DFT results

r²SCAN run on cubic silver lithium scandium chloride (Ag2LiScCl6) (Fm-3m) finished: average volume per atom = 23 A^3/atom